First-principles data

1. InGaZnO4 (P2/m), Ag on Ga's site, with its cations ordered, in its lowest form at each charge: HSE06 (remark: not checked against measurements) change in formation energy at a hydrostatic volume change of -1.5% (charge 0) 106 meV, change in formation energy at a hydrostatic volume change of +1.5% (charge 0) -106 meV, change in formation energy at -2% biaxial strain in the (001) plane (charge 0) 353 meV, change in formation energy at +2% biaxial strain in the (001) plane (charge 0) -288 meV, change in formation energy at -1% strain under uniaxial stress along [100] (charge 0) 43 meV, change in formation energy at +1% strain under uniaxial stress along [100] (charge 0) -48 meV
2. the gas-phase reaction InH2(NMe2) → InH + HNMe2: ωB97M(2)//PBE0-D3(BJ) (remark: not checked against measurements) reaction enthalpy at 298 K 26.6 kJ/mol
3. fragmentation of surface-bound Mo(NH3)Cl4 into surface-bound MoCl4 and NH3 on the (001) face of beta-Mo2N terminated by molybdenum and nitrogen: r²SCAN+rVV10//rev-vdW-DF2 (remark: this method puts whole depositions too far uphill; may include the slab's own magnetism; the program warned about an electronic state) reaction energy (each species adsorbed separately) -0.21 eV
4. amorphous Ta2O5 with 4.7×10¹⁴ OH/cm², reaction aniline → NHPh* + H* (by N-H scission), A = 1.27 nm², P = 10 Pa: transition-state theory on optB88-vdW//r²SCAN+rVV10 (remark: r2SCAN+rVV10 missed its lab check on sticking probabilities; one patch of a glass that a learned potential made; the product can fall back, so it assumes a further step that takes 1 s; the slab has a lower form; with estimated vibrations) log10 of the net rate per site in s⁻¹, ignoring competing reactions (150 °C) -10.8, log10 of the net rate per site in s⁻¹, ignoring competing reactions (250 °C) -9.0, log10 of the net rate per site in s⁻¹, ignoring competing reactions (350 °C) -9.4, log10 of the net rate per site in s⁻¹, ignoring competing reactions (450 °C) -10.1
5. O vacancy in amorphous In–Zn–O with a cation ratio In:Zn of 2:1, number of atoms: 168, sample index: 1: r²SCAN + transition-state theory (remark: a learned potential made the glass; not checked against measurements) activation energy of the defect's diffusivity (charge +2, 100 to 400 °C) 0.79 eV, log10 of the diffusivity's Arrhenius prefactor in cm²/s (charge +2, 100 to 400 °C) -0.7
6. net deposition reaction MoBr4 (g) + 4⁄3 Si3H8 (g) -> MoSi2 (s) + 2 SiBr2 (g) + 16⁄3 H2 (g): CCSD(T) with measured sublimation enthalpies and rev-vdW-DF2's formation energy of the solid reaction enthalpy at 298 K -2.52 eV
7. amorphous In-Zn mixed oxide with a molar In-to-Zn ratio of 1:1, In atom (with a share of the trapped electrons; neighbours O at 2.16, 2.17 and 2.25 Å; nearest metal In at 2.93 Å; 4.36 Å from the defect) at interstitial H (charge -1; as a hydroxyl; nearest metals Zn at 2.5 Å, In at 2.6 Å, In at 2.7 Å, Zn at 2.8 Å and In at 2.8 Å): LAK on r²SCAN geometries (remark: such values missed their lab check, which had only other elements; a learned potential made the glass; it may ionize in a larger cell; metals trap two of the electrons, and in HSE06 such forms are almost never as stable as charge +1; includes a lasting rearrangement of the glass) quadrupole coupling C_Q of ¹¹⁵In 241 MHz, field-gradient asymmetry η 0.74
8. F on O's site in amorphous In-Ga-Zn oxide (In:Ga:Zn = 4:2:3), at an O site originally bonded to Ga at 1.88 Å, Zn at 2.05 Å, Zn at 2.06 Å, In at 2.41 Å, Fermi level at the conduction band minimum, against ½F2 and ½O2: HISS (remark: a learned potential made the glass; not checked against measurements; one site in one model) formation energy (charge +1) -0.05 eV, formation energy (charge -1) 0.53 eV
9. Si4O5N2/Si(001) interface, Si dangling bond (backed by three Si, a centre of the Pb family) near the interface, 0.9 Å into the Si from interface 1, total charge 0, reaction: Si-H + H′2 → Si-H′ + HH′: HSE06 (remark: one path at one site in one model; this method missed its lab check) energy of the initial state relative to the neutral passivated site alone and H2 in the gas 0.55 eV, energy of the transition state relative to the neutral passivated site alone and H2 in the gas 2.57 eV, energy of the final state relative to the neutral passivated site alone and H2 in the gas 0.64 eV
10. dissociative electron ionisation of an isolated P2H4 molecule giving neutral PH2PH, H⁺ and 2 outgoing electrons, parent molecule: diphosphane: ωB97M-V//ωB97X-D3(BJ) (remark: not checked against measurements) thermochemical threshold energy at 0 K 16.80 eV
11. the gas-phase dissociative electron attachment e⁻ + Rh(SiH3) → Rh + SiH3⁻: CCSD(T)//ωB97X-D3(BJ) (remark: not checked against measurements; a ground state's spin is unsure; an atom's spin-orbit lowering may be too small) thermochemical threshold energy at 0 K 1.47 eV
12. SiFN(CH3)2_ads → SiN(CH3)2_ads + F_ads on silicon-terminated NbSi2(10-12): rev-vdW-DF2 (remark: not checked against measurements) reaction energy (each species adsorbed separately) 0.10 eV